Simulation summary

HSE06-D3(BJ)//r2SCAN+rVV10 with a ωB97M-V cluster correction predicts that the reaction Si2H5* + H* → SiH2* + SiH4(g) (elimination from an adsorbed fragment; the group's SiH3 leaves with the other site's H, and its Si atom bonds to that site) at neighbouring atoms of two dimers in one row (Ge-Si2H5 and Ge-H) on otherwise H-covered Ge(001)-2×1 (2.56 nm² cell) (remark: not checked against measurements) has a net reaction energy to the desorbed, separated products of 1.14 eV, a reaction energy to the adsorbed products, before desorption of 0.89 eV and a desorption energy of the gas-phase product of 0.25 eV.
transition-state theory on PBEsol with r2SCAN+rVV10's prefactor predicts that a single Na adatom on the W(100) surface (remark: the same calculation in r2SCAN+rVV10 missed its lab check on barriers) has a per-path rate constant for hopping in the direction with the second-lowest barrier at 25 °C of 3.2e+09 s⁻¹, a per-path rate constant for hopping in the direction with the second-lowest barrier at 100 °C of 1.2e+10 s⁻¹ and a per-path rate constant for hopping in the direction with the second-lowest barrier at 250 °C of 5.2e+10 s⁻¹.